Simulation summary

transition state of the gas-phase oxidative addition Rh(C2H4)(acac) + H2S → RhH(C2H4)(acac)(SH), singlet path; acac: acetylacetonate | ωB97X-D3(BJ) | S-H distance (breaking bond): 1.86 Å | S-H Mayer bond order (breaking bond): 0.29 | Rh-S distance (forming bond): 2.29 Å | Rh-S Mayer bond order (forming bond): 0.87 | Rh-H distance (forming bond): 1.53 Å | Rh-H Mayer bond order (forming bond): 0.70